Zr2Hf2S5Te3 in P1, No. 1, v_{S}⁰ center (site 2 of 5), 24-atom supercell, referenced to the pure elements; r2SCAN+rVV10+SOC (remark: doubtful: it includes the strain energy of another functional's geometry); formation energy 4.30 eV